SiTe$_{2}$, 2D sheet, bilayer, 0° twist, Te over deeper-lying Te / LDA / work function: 4.90 eV
VTe2, sheet, two layers, parallel, Te over a hollow / rev-vdW-DF2 / work function: 5.18 eV
GeBi$_{2}$Te$_{4}$, 2D sheet, bilayer, one layer rotated by 180°, Te directly above Te / HSE06 (remark: doubtful: the step to a band edge, which was taken from another method's bands, may not hold here) / work function: 4.14 eV
InBiPBr, sheet, two layers, parallel, Bi over Br / r2SCAN+D3(BJ) (remark: doubtful) / work function: 4.97 eV
TiSe2, sheet, two layers, parallel, Se over a deeper Se / LDA / work function: 5.56 eV
NbSSe, 2D sheet / PBE (remark: doubtful) / work function: 5.76 eV
In$_{2}$GaSe$_{4}$, 2D sheet, bilayer, parallel stacking, Se over Se / LDA (remark: doubtful) / work function: 4.48 eV
IrO$_{2}$, 2D sheet / r2SCAN+rVV10 / work function: 6.67 eV
CrPCl, 2D sheet, bilayer, 180° twist, P on top of Cl / LDA (remark: doubtful) / work function: 6.32 eV
HgGeSe2, sheet, two layers, turned 180°, Se over Hg / LDA (remark: doubtful) / work function: 5.72 eV
BSb, 2D sheet, bilayer, one layer rotated by 180°, Sb directly above Sb / SCAN (remark: doubtful) / work function: 4.36 eV
TaS$_{2}$, 2D sheet / LDA / work function: 6.15 eV
Si, 2D sheet / LDA / work function: 4.76 eV
C, sheet, two layers, parallel, C over C / r2SCAN+rVV10 (remark: doubtful) / work function: 4.30 eV
HfSeTe, 2D sheet, bilayer, 180° twist, Te on top of Hf / PBE+D3(BJ) (remark: doubtful) / work function: 4.83 eV
CrSe$_{2}$, 2D sheet, parallel bilayer, Se-on-Cr stacking / LDA / work function: 5.75 eV
MoSTe, 2D sheet, parallel bilayer, Te-on-Mo stacking / PBE+D3(BJ)-ATM (remark: doubtful) / work function: 5.85 eV
B$_{2}$S$_{2}$Te, 2D sheet, bilayer, 180° twist, S on top of B / LDA / work function: 3.80 eV
HfSTe, sheet, two layers, turned 180°, Te over Hf / PBEsol (remark: doubtful) / work function: 4.95 eV
SnSTe, 2D sheet, parallel bilayer, Te-on-S stacking / optB86b-vdW (remark: doubtful) / work function: 5.65 eV
GeScSbSe$_{4}$, 2D sheet, bilayer, parallel stacking, Se over Se / PBE+D3(BJ) (remark: doubtful) / work function: 4.87 eV
GeSb$_{2}$Se$_{4}$, 2D sheet, bilayer, 180° twist, Se on top of Sb / LDA (remark: doubtful) / work function: 4.60 eV
Zn2AsBr, sheet, two layers, parallel, Br over Zn / PBE+D3 (remark: doubtful) / work function: 3.94 eV
NbS$_{2}$, 2D sheet, bilayer, parallel stacking, S over S / r²SCAN / work function: 6.23 eV